Computed values

When the reaction 1/2 O2(g) → O(surface) on slab of Si0.5Ge0.5(100)-(2×1) with each dimer atom's dangling bond saturated by one Cl and a further 13.1 O atoms adsorbed per nm² (periodic surface cell, 1.23 nm² in area) is calculated with rev-vdW-DF2//r2SCAN+rVV10 (remark: r2SCAN+rVV10 missed its lab check on metals; a rebuilt layer, which a real surface needn't reach; one random arrangement of the alloy), the mean energy of reaction for building up this coverage from zero is -3.71 eV and the average ΔE of reaction over the coverage range from 6.5 per nm² to the present coverage is -3.69 eV.
We ran LAK ΔSCF on r2SCAN geometries on a Zn atom (with a share of the trapped electrons; neighbours O at 1.98, 1.98 and 2.29 Å; nearest metal Zn at 2.51 Å; 2.93 Å from the defect) at interstitial H (charge -1; as a hydroxyl; nearest metals Ga at 2.3 Å, Zn at 2.5 Å, Zn at 2.8 Å, Zn at 2.9 Å and Zn at 3.0 Å) in gallium zinc oxide (amorphous, 1 Ga per 1 Zn) (remark: not checked against measurements; a learned potential made the glass; metals trap two of the electrons, and in HSE06 such forms are almost never as stable as charge +1; includes a lasting rearrangement of the glass; without the cell's charged background, about 0.2 eV higher per unit of positive charge) and found that its ΔBE(Zn 2p) relative to the Zn mean in the defect-free film is 0.05 eV.
When the aqueous conversion of [CdCl3(H2O)3]⁻ (distorted octahedral, singlet) to [CdCl3(H2O)]⁻ (tetrahedral, singlet) (any H2O consumed or released counted as liquid water) is calculated with PBE0-D3(BJ)/SMD//B3LYP-D4 with no outer waters (remark: not checked against measurements), the ΔG⦵ at 25 °C is -30.9 kJ/mol.
We ran optB88-vdW//r2SCAN+rVV10 on an inhibitor layer of chlorotrimethylsilane (bound by SiMe3Cl → SiC3H8Cl* + ½ H2) on clean Ru(0001) (1.57 nm² of surface per supercell) (remark: r2SCAN+rVV10 missed its lab check on layers' densities and losses; a denser layer of further products may form; a molecule has in effect broken; another form might fill its gaps) and found that its reaction energy per added molecule from 0.6 to 1.9 per nm² is -1.00 eV.
When transition state 2 of the aqueous-phase GeH(OH)2-SiH3 + HF reaction (Ge–Si scission, cluster model of SiGe) (3 further explicit waters, etchant at 1 mol/L, associative path; at this point: Ge-Si breaks) is calculated with B3LYP-D4/C-PCM, the distance between the central Ge and the leaving Si is 3.499 Å and the magnitude of the imaginary wavenumber is 68 cm⁻¹.
When a Ga atom (bonded to 6 O; 3.72 Å from the defect) at an O vacancy (charge +2; the missing O was bonded to 2 In, 1 Ga and 1 Zn; nearest metals Ga at 2.2 Å, Zn at 2.4 Å, In at 2.4 Å, In at 3.0 Å and Zn at 3.4 Å) in non-crystalline InGaZnO4 is calculated with r2SCAN (remark: such values missed their lab check; a learned potential made the glass), the nuclear quadrupole coupling constant C_Q of ⁷¹Ga is 14.9 MHz and the asymmetry parameter of the nuclear quadrupole interaction is 0.41.
We ran r2SCAN+rVV10 on the reaction O-H* + AlMe2(OiPr) → O-AlMe(OiPr)* + CH4 (first ligand exchange) on hydroxylated hexagonal La2O3(0001), with 10.0 OH per nm² (1.20 nm² cell) (remark: this method missed its lab check on barriers; a higher saddle may lie on the way) and found that its Ea (relative to the adsorbed state) is 0.83 eV, its transition state energy with respect to the isolated reactants is -2.13 eV and its reverse activation barrier measured from the adsorbed final state is 1.76 eV.
We ran HSE06 on r2SCAN+rVV10 geometries on an unsupported 6-cation-layer Hf0.5Zr0.5O2 (100) slab cleaved from the monoclinic P21/c phase (alternating Hf/Zr layers, 1 substitution(s) of 2 F for one O per 27 Å² cell on each side) (remark: not checked against measurements; the k-mesh can miss a band edge) and found that its ionization energy of the surface with the higher vacuum level is 9.93 eV, its E_vac − E_VBM at the surface with the lower E_vac is 9.80 eV, its EA (higher-vacuum-level surface) is 4.45 eV, its E_vac − E_CBM on the side where the vacuum level is lower is 4.33 eV and its theoretical E_gap (counting any surface states) is 5.47 eV.
When S substituting for Ti at the coincidence interface of C54 TiSi2(001) with Ti-terminated TiN(111) (solute density one per 1.38 nm², 7:19 coincidence cell, 4.2° rotation, TiN strained by -3.1% and -3.6%, cell setting with a shortest and c longest) is calculated with PBEsol (remark: the same calculation in r2SCAN missed its lab check; an idealized interface, with no sites tried inside the TiN; the host has moments that may be an artifact; the interface was relaxed in a higher electronic state; the conductor would break within itself first), the Rice-Wang embrittlement energy per solute atom, signed negative for embrittlers and positive for cohesion enhancers, solute ending up on the TiN fracture surface is -2.90 eV.
When the Cl_i defect in C (Fd-3m) (defects of charge +1 at 1 × 10²⁰ cm⁻³, no scattering by free electrons or holes) is calculated with r2SCAN + T-matrix and Boltzmann transport (remark: this method missed its lab check on dopants that give free carriers), the 200 K lattice thermal conductivity is 795 W/m-K, the 400 K lattice thermal conductivity is 392 W/m-K and the 600 K lattice thermal conductivity is 344 W/m-K.
When a stack of α-In2Se3 (fourfold side up), α-In2Se3 (fourfold side down) and α-In2Se3 (fourfold side down) (bottom to top) in AcBbA BaAcB AbBcA stacking (registry given bottom first, anions in caps) is calculated with optB86b-vdW (remark: not checked against measurements; rough, as the gap is nearly or fully closed), the atom-averaged electrostatic potential of layer 2 minus that of layer 1 (counting from the bottom) is 167.5 mV and the atom-averaged electrostatic potential of layer 3 minus that of layer 2 (counting from the bottom) is -774.7 mV.
We ran RPBE on rescaled rev-vdW-DF2 geometries on As in place of one N atom 2.1 Å below the TiN(100) surface (remark: the same calculation in rev-vdW-DF2 missed its lab check on pure metals; reference state: run without spin, though it may be magnetic) and found that its seg. energy (ref. like site at depth 4.3 Å, negative favors this site) is -0.06 eV.